## bare NiAl(110), ordered monolayer of the carboxylic acid C12H25NO2 (R-COOH → RCOO* + ½ H2, R = 11-aminoundecyl), 4.33 molecules per nm², 1 per cell
optB88-vdW on rev-vdW-DF2 geometries results
remark: not checked against measurements
energy of reaction per attached molecule starting from the unfunctionalised substrate and the gas (negative if downhill): -3.06 eV

## I in place of one Si atom in the top plane of the Si-terminated hexagonal MoSi2(10-11) surface, I relaxes off the site
r²SCAN+rVV10 on rescaled rev-vdW-DF2 geometries results
remark: the same calculation in rev-vdW-DF2 missed its lab check on pure metals
formation energy of substitutional I on the Si site relative to HI(g) − 1/2 H2(g) and Si(s): -0.73 eV
impurity segregation energy, E(this site) − E(same site type 4.5 Å deep): -5.48 eV

## β-ZrF4(-111), reaction Zr* + 4 F* + 4 SiBr4(g) → Zr vacancy + ZrBr4(g) + 4 SiFBr3(g) at a top Zr atom (originally bonded to 6 F), 1.80 nm² cell
rev-vdW-DF2//r²SCAN+rVV10 results
remark: r2SCAN+rVV10 missed its lab check on which materials etch
ΔE_rxn per atom removed (overall reaction): 0.95 eV

## boron replacing a dangling-bond silicon atom back-bonded to three silicon atoms close to the Si(001)–HfO2 interface, 0.7 Å into the silicon from its lower (001) interface with HfO2 (interface 2)
r2SCAN results
remark: one site in one model; not checked against measurements
passivation reaction energy (negative if exothermic) exchanging atoms with α-rhombohedral B and Si (Fermi level at mid-gap of Si): 1.14 eV

## F-43m GaSb with [Zn_Ga] = 1.1×10²¹ cm⁻³ (6.25% of Ga sites), periodic impurity array (q = 0), undoped r2SCAN+rVV10 latt. params., w/o SOC
r2SCAN results
remark: the same calculation in HSE06 missed its lab check
optical bandgap increase with EF lowered rigidly in the undoped host bands to give the same hole count: 0.711 eV
rigid-band m*_opt of the dopant-free host at matched hole concentration: 0.348 m_e
unscreened plasma energy of the undoped host in the rigid-band approximation at the same hole concentration: 2.09 eV

## CHNHC adsorbed on Co/Si-terminated CoSi2(110)
r²SCAN+rVV10//rev-vdW-DF2 results
remark: the same calculation in rev-vdW-DF2 missed its lab check
ΔE_form with CH4, NH3 and H2 gases as the energy reference: 3.24 eV

## t-phase Hf0.25Zr0.75O2 (space group P42/nmc) with 6.25 cation% Ti, fully relaxed, single Zr23Hf7Ti2O64 SQS
LDA results
remark: the same calculation in r2SCAN+rVV10 missed its lab check; the cell is held, and may deform if free
direction-averaged clamped-strain static permittivity: 45.6
lowest principal low-frequency permittivity at constant strain, electronic plus ionic: 20.9
intermediate principal value of the clamped static dielectric tensor: 54.9
largest principal static dielectric constant at fixed strain: 61.1

## rutile cell of 8 TiO2 formula units with 2 Ti replaced with Al and 1 O atom removed, most stable of the arrangements considered, (110) epilayer, 50% of the pseudomorphic strain on MoO2, symmetry Cm, ideal rutile lattice directions, a no longer than b
r²SCAN+rVV10 results
remark: not checked against measurements; the film keeps a shear from its dopants' order
length of lattice vector a: 4.626 Å
b-axis lattice constant: 4.626 Å
cell length c: 2.868 Å

## MgAl2O4 spinel (Fd-3m), tantalum replacing magnesium
HSE06 results
remark: spin-orbit coupling matters here, and is left out; less sure for a partly filled d or f shell; a charge may not be stable; the host's gap may be too narrow
double acceptor level (-/2-) above Ev: 7.13 eV
double acceptor level (-/2-) below Ec: 0.05 eV

## W (Pm-3n), Bi solute
optB86b-vdW on r²SCAN geometries results
remark: the same calculation in r2SCAN missed its lab check on differences between solutes
equilibrium activation enthalpy of vacancy-assisted diffusion, with its most stable site as the zero of energy: 5.57 eV

## Cu adatom at a close-packed Nb(110) step
r²SCAN+rVV10 results
remark: this method missed its lab check on barriers; the slab's magnetism may be an artefact
Ehrlich–Schwoebel barrier for hopping (step-descent saddle energy minus terrace saddle energy): 0.514 eV
Ehrlich–Schwoebel barrier for exchange (step-descent saddle energy minus terrace saddle energy): 0.574 eV

## sapphire (Al2O3), lanthanum–carbon complex (La_Al–C_Al), charge -2, spin 1/2, about C1 symmetry, nucleus: Al with 6 O at 1.78 to 2.05 Å, 2.8 Å from the atom with the most spin
PBEsol on HSE06 geometries results
quadrupole coupling constant CQ(²⁷Al): -4.58 MHz
∫(ρ↑ − ρ↓) dV over the atom's Voronoi cell: 0.012 electrons